Simulation summary

According to r²SCAN+rVV10, manganese incorporated on the titanium sublattice in TiInTl₂Cl₆ (R3̄, rhombohedral) (1 in 4) has a computed maximum gap around the Fermi energy of 0.306 eV and a computed energy gap between occupied and unoccupied states of 0.000 eV. At the HISS level, Sc₃Y₅C₂N₂S₄ (Cm, monoclinic) shows an atomic volume of 16.8 Å^3/atom. At the DFT (r2SCAN) level, the (11-20) surface of MgYAu2Zn2 (P-3m1) (4.4 Å film) shows an average nearest-neighbor distance ⟨dNN⟩ of 2.729 Å, a distance between the top and bottom atomic planes of the slab of 2.638 Å and a shortest nearest-neighbor distance of 2.665 Å. At the DSH+SOC level, sulfur incorporated on the oxygen sublattice (site 7 of 7) in Zr₂La₂GeO₉ (C2/m, monoclinic) (1 in 18) shows a computed maximum gap around the Fermi energy of 6.078 eV and a computed energy gap between occupied and unoccupied states of 6.078 eV. According to AM05, zinc incorporated on the nickel sublattice in Ni₂YCaAs₂ (P6₃/mmc, hexagonal) (1 in 12) has an average DOS within approximately ±0.4 eV of the Fermi level of 0.517 states/eV per atom. At the PBEsol+SOC level, UPO₄Cl (001) (Cmcm, orthorhombic) (7.0 Å film) shows an electron affinity (EA) of 4.53 eV. At the DD-r²SCANH level, CuCsS₄ (P2₁2₁2₁, orthorhombic) shows a computed maximum gap around the Fermi energy of 3.343 eV and a computed energy gap between occupied and unoccupied states of 3.343 eV. At the r²SCAN+SOC level, AlCo₂W (P4/mmm, tetragonal) shows an average DOS within approximately ±0.4 eV of the Fermi level of 0.482 states/eV per atom. According to PBEsol+DMFT, nitrogen incorporated on the oxygen sublattice (4-fold site) in BiCuCaBaO₅ (P4mm, tetragonal) (1 in 20) has a largest local d moment surviving at long times in the paramagnet of 0.033 Bohr magnetons and an instantaneous d-shell moment (maximum over sites) of 0.462 Bohr magnetons. According to DFT (r2SCAN), lutetium incorporated on the lanthanum sublattice in Ta₂LaN₄ (Cmcm, orthorhombic) (1 in 6) has a lattice parameter a of 3.179 Å, a unit cell dimension b of 10.29 Å, a cell length c of 10.52 Å, a mean dopant-site bond length (CN = 6) of 2.413 Å and a change in cell volume per atom of -1.200 %. At the HSE06+BSE level, ZnCdS₂ (110) (Pmc2₁, orthorhombic) (3.4 Å film) shows a ground-state direct-exciton binding energy of 1.186 eV and a lowest optically allowed excitonic transition energy of 2.189 eV. According to DFT (PBEsol), In substituting for Ag (site 1 of 2) in AuAg2Sn (I-4m2) (1 in 16) (remark: doubtful) has a substitution energy E_sub of 0.54 eV.